DFT results

Q: What does GGA-PBEsol give for the band of the bend of OH bonded to Si (mixed with the Si-O stretch of OH bonded to Si; the 2nd highest in wavenumber of 3 such; one mode per cell) at the reacting site before the step (O)2Hf(NEtMe)2* + H2O → (O)2Hf(NEtMe)(OH)* + HNEtMe (earlier: Hf(NEtMe)4 binds at O-H and loses NEtMe as HNEtMe, then the grafted group loses NEtMe as HNEtMe to another O-H) on amorphous SiO2 with 4.1 OH per nm² (1.5 nm² cell) (remark: such values missed their lab check in r2SCAN+rVV10; one small patch, and a learned potential made the glass)?
A: The harm. freq. is 893 cm-1.